{"compound": "Hg2SSe", "space_group": "R3m", "method": "DFT-LDA", "formation enthalpy [eV atom⁻¹]": -0.27}
{"compound": "Sn3GeSi", "space_group": "R3m", "method": "LAK", "remark": "doubtful: it includes the strain energy of another functional's geometry", "formation enthalpy [eV atom⁻¹]": 0.12}
{"compound": "HfTiSO", "space_group": "P3m1", "method": "DFT (PBEsol)", "formation enthalpy [eV atom⁻¹]": -1.95}
{"compound": "Ba3Hf2Te7", "space_group": "I4/mmm", "method": "r2SCAN+D3(BJ)-ATM", "formation enthalpy [eV atom⁻¹]": -1.43}
{"compound": "GeSi2O6", "space_group": "C222", "method": "DFT-LDA", "formation enthalpy [eV atom⁻¹]": -2.62}
{"compound": "SnZn3O4", "space_group": "C2/m", "method": "DFT (PBEsol)", "remark": "doubtful: it includes the strain energy of another functional's geometry", "formation enthalpy [eV atom⁻¹]": -1.25}
{"compound": "SnSi3O8", "space_group": "C2", "method": "DFT (r2SCAN)", "remark": "doubtful: it includes the strain energy of another functional's geometry", "formation enthalpy [eV atom⁻¹]": -2.64}
{"compound": "ZrTi2N3", "space_group": "Cmmm", "method": "DFT (PBE)", "remark": "doubtful: it includes the strain energy of another functional's geometry", "formation enthalpy [eV atom⁻¹]": -1.68}
{"compound": "Ti2MoN3", "space_group": "Immm", "method": "DFT (r2SCAN)", "remark": "doubtful: it includes the strain energy of another functional's geometry", "formation enthalpy [eV atom⁻¹]": -1.39}
{"compound": "ScAlN2", "space_group": "R-3m", "method": "PET-OMat-S+D3(BJ) (machine-learned potential)", "formation enthalpy [eV atom⁻¹]": -1.70}
{"compound": "HgMn5Se2Te4", "space_group": "P3m1", "method": "DFT (PBEsol)", "formation enthalpy [eV atom⁻¹]": 0.03}
{"compound": "Ta4NbW3C4", "space_group": "Pm", "method": "DFT (r2SCAN)", "formation enthalpy [eV atom⁻¹]": -0.46}